Computed values

RPBE on r2SCAN geometries run on AlAs (F-43m), recoiling Al atom, bonded to 4 As, 144-atom cell at 0 K, kicked along [0.34 0.92 -1], 49° from pointing at a bonded neighbour, on a line that passes 1.0 Å from the Al atom 3.9 Å ahead, one trajectory after a recoil of 9.95 eV (remark: not checked against measurements) finished: excess energy of the relaxed damaged cell over the undamaged cell = 4.70 eV
r2SCAN on HSE06 geometries run on sinoite (Si2N2O), Ni on the Si site (Ni_{Si}), charge -2, spin 1, about C1 symmetry, nucleus: N with 2 Si at 1.64 to 1.65 Å and 1 Ni at 1.93 Å, 1.93 Å from the atom with the most spin (remark: the sign means little, as η is near 1) finished: C_Q(¹⁴N) = 0.93 MHz
HSE06 hybrid DFT run on hafnon (HfSiO4), F–N complex (F_{O}–N_{O}), charge +1, spin 1/2, about Cs symmetry, nucleus: Si with 3 O at 1.62 to 1.63 Å and 1 N at 1.74 Å, 1.74 Å from the atom with the most spin (remark: the isotropic part lacks core polarization) finished: isotropic hyperfine interaction with the ²⁹Si nucleus = 34.0 MHz, axial spin-dipolar term b of the ²⁹Si A-tensor (A∥ = a_iso + 2b) = 1.02 MHz
HSE06 hybrid DFT run on wurtzite ZnO (P63mc, No. 186), Ag–Al complex (Ag_{Zn}–Al_{Zn}), charge +1, spin 1/2, about C1 symmetry, nucleus: Ag with 4 O at 2.10 to 2.40 Å, part of the defect and with the most spin (remark: transition-metal guests' couplings missed their lab check; the orbital term is left out, and may be large) finished: isotropic component of the silver-107 hyperfine tensor = 111 MHz, axial component b of the ¹⁰⁷Ag hyperfine tensor (A_∥ = A_iso + 2b) = 27.5 MHz
RPBE//r2SCAN+rVV10 run on α-AlF3(01-12) with an added AlF3 monomer, reaction Al(tfac)* + 2 F* → AlF2(tfac)(g) (tfac = trifluoroacetylacetonate) at the added Al atom (originally bonded to 5 F), in-plane supercell area: 1.92 nm2 (remark: not checked against measurements; a state may be metastable) finished: desorption energy of the volatile etch product = 0.81 eV
RPBE//r2SCAN+rVV10 run on diamond(100)(2×1) with each dimer atom capped by one H, etch step (*C)2CH2 + H(g) → (*C)CH3 + *C• (H• breaking the C-C back bond; once the site has reacted with 1 H2), in-plane supercell area: 1.01 nm2 (remark: r2SCAN+rVV10 missed its lab check on barriers; semilocal DFT tends to lower or remove radicals' barriers) finished: activation energy from the adsorbed state = 1.40 eV, apparent activation barrier relative to the separated reactants = 1.48 eV, reverse reaction barrier = 1.34 eV, effective barrier, defined as the largest rise from any state to a later state = 1.48 eV
r2SCAN on HSE06 geometries run on HfZrO4 (Pc, No. 7), Al–F complex (Al_{Zr}–F_{O}), polar orthorhombic phase, Hf and Zr in alternate (001) planes, charge +1, spin 1/2, on the O site with 2 Hf and 1 Zr at a mean 2.11 Å, about C1 symmetry, nucleus: O with 2 Zr at 2.00 to 2.25 Å and 1 Hf at 2.13 Å, 2.78 Å from the atom with the most spin (remark: a lower, rearranged state exists) finished: electric quadrupole interaction constant eQV_zz/h of O-17 = 1.42 MHz, net unpaired spin inside the atomic Voronoi polyhedron = 0.039 electrons
a mean-field microkinetic model on rev-vdW-DF2 (worse than guessing on published processes) run on thermal ALD of CuAl2 on Al/Cu-terminated θ-CuAl2(101) from [CuCl]3, then Al(CH3CH(CH2)CH3)3, doses: 10 Pa for 2 s then 100 Pa for 10 s, with 5 s purges (remark: this model missed its lab check; growth may be false or begin too cold, as the functionals may put it too far downhill; growth from the precursor alone may be false; saturation is unsure, as dense layers rebuild the surface; unlimited, CVD-like growth from an endless supply of gas, off the film's composition; the amount may depend on the film's assumed reach; the co-reactant alone keeps depositing its own metal) finished: net Al atom uptake per ALD cycle at 200 °C = 5300 atoms/nm², net Cu atom uptake per ALD cycle at 200 °C = 93 atoms/nm², net Al atom uptake per ALD cycle at 300 °C = 340000 atoms/nm², net Cu atom uptake per ALD cycle at 300 °C = 93 atoms/nm², net Al atom uptake per ALD cycle at 400 °C = 3e+06 atoms/nm², net Cu atom uptake per ALD cycle at 400 °C = 93 atoms/nm²
r2SCAN+rVV10 run on α-cristobalite SiO2(101) with 4.9 single silanols per nm², band of the Si-O stretch of OH bonded to Ga and Si (one mode per cell) at the reacting site after the step O-SiMe3* + GaMe3 → O-GaMe2* + SiMe4 (earlier: SiMe3(NMe2) binds at O-H and loses NMe2 as HNMe2), 1.6 nm² cell (remark: such values missed their lab check in r2SCAN+rVV10; the product may have lower forms) finished: harmonic frequency = 861 cm⁻¹, harmonic wavenumber after deuteration (H → D) = 861 cm⁻¹
finite-field PBEsol run on β-Si3N4(0001) with 6.0 NH2 and 6.0 NH per nm², those unreacted N-H bonds that were held in place (23 per cell) around the step N-Hf(NH2)(NEtMe)2* + NH3 → N-Hf(NH2)2(NEtMe)* + HNEtMe (earlier: Hf(NEtMe)4 binds at N-H and loses NEtMe as HNEtMe, then NH3 replaces the grafted group's NEtMe with NH2, releasing HNEtMe), 1.5 nm² cell (remark: not checked against measurements; the product may have lower forms; each bond is taken as a local mode) finished: combined infrared band strength of their stretches following the step, for polarisation normal to the surface = 302 km/mol
r2SCAN-D4/SMD//B3LYP-D4 with no outer waters run on aqueous conversion of [Mn(C2H5O7P2)(OH)(H2O)3]⁻ (octahedral, quintet, ligand bound by 2 phosphoryl O, protonated at alcohol O and phosphoryl O) to [Mn(C2H5O7P2)(OH)(H2O)2]⁻ (square pyramidal, quintet, ligand bound by 2 phosphoryl O, protonated at alcohol O and phosphoryl O), balanced by liquid water; ligand, in any protonation state: 1-hydroxyethane-1,1-diphosphonate (remark: not checked against measurements) finished: Gibbs energy change under standard-state conditions at 25 °C = 7.1 kJ mol⁻¹
B3LYP-D4/C-PCM run on the second transition state in the aqueous cleavage of the Si-Si bond of Si(OH)2-Si on an edge of a ten-atom cage cut from silicon and capped with H, as on a (100) face (a cluster model of silicon) by water (helped by H3PO4), 3 further explicit waters, etchant at 1 mol/L, associative path; at this point: Si-Si breaks and H transfer finished: r(Si–Si_leaving) = 3.143 Å, imaginary frequency (absolute value) = 347 cm⁻¹